DFT results

| Crystal | Case | Functional | Remark | E_bind vs. free atom (> 0 if bound) [eV] |
|---|---|---|---|---|
| single Sn adatom on clean TaC(100) | adsorbed without reacting with the surface | RPBE | the same calculation in r2SCAN+rVV10 missed its lab check | 2.86 |